PET-OMAD-S (machine-learned potential) run on BiAgSr2 (space group Fm-3m, cubic) (remark: without LO-TO splitting) finished: ω_max(Γ) = 114 1/cm
DFT (PBEsol) run on Al2Cu3Nb (space group P63/mmc, hexagonal) (remark: without LO-TO splitting) finished: ω_max(Γ) = 342 1/cm
DFT (r2SCAN) run on ordered LiGaSe1.5Te0.5 (space group C2, monoclinic) (remark: without LO-TO splitting) finished: ω_max(Γ) = 340 1/cm
MACE-MPA-0 (machine-learned potential) run on MgSrS2 (space group Pmmn, orthorhombic) (remark: without LO-TO splitting) finished: ω_max(Γ) = 368 1/cm
hybrid DFT (HSE06) run on ordered TaW0.2Mo0.8 (space group P4/mmm, tetragonal) (remark: without LO-TO splitting) finished: ω_max(Γ) = 245 1/cm
EAM (force field) run on TaPd2Cu (space group I4/mmm) (remark: doubtful: it relaxed to a cell whose proportions differ from the given one's by over 8%; without LO-TO splitting) finished: ω_max(Γ) = 213 1/cm
r2SCAN+D3(BJ) run on C4H4N8 (space group P21/c, monoclinic) (remark: without LO-TO splitting) finished: ω_max(Γ) = 3307 1/cm
r2SCAN+D3(BJ) run on C10H20N6NiO8S2 (space group P-1, triclinic), at p = 1 GPa (remark: without LO-TO splitting) finished: ω_max(Γ) = 3340 1/cm
PET-OMAD-S (machine-learned potential) run on ZnPbSe2 (space group I-42d, tetragonal) (remark: without LO-TO splitting) finished: ω_max(Γ) = 223 1/cm
rVV10 run on C8H12N4 (space group P-1, triclinic), at p = 0.5 GPa (remark: without LO-TO splitting) finished: ω_max(Γ) = 3077 1/cm
r2SCAN+D3(BJ) run on C20H20AsF6O4S12 (space group P-1, triclinic), at p = 2 GPa (remark: without LO-TO splitting) finished: ω_max(Γ) = 3187 1/cm
PET-OMAD-S (machine-learned potential) run on Cd2Zn2SeTe3 (space group Fmm2) (remark: without LO-TO splitting) finished: ω_max(Γ) = 190 1/cm
SevenNet-l3i5 (machine-learned potential) run on Ni5Co6Nb (space group Cmmm, orthorhombic) (remark: without LO-TO splitting) finished: ω_max(Γ) = 296 1/cm
MACE-MPA-0 (machine-learned potential) run on ordered Ga1.5Al1.5N2As (space group P3m1, trigonal) (remark: without LO-TO splitting) finished: ω_max(Γ) = 652 1/cm
PET-OMat-S (machine-learned potential) run on Ba2CoHgO4 (space group P2/m) (remark: without LO-TO splitting) finished: ω_max(Γ) = 727 1/cm
hybrid DFT (HSE06) run on CaMnAl6 (space group P4/mmm) (remark: doubtful; without LO-TO splitting) finished: ω_max(Γ) = 392 1/cm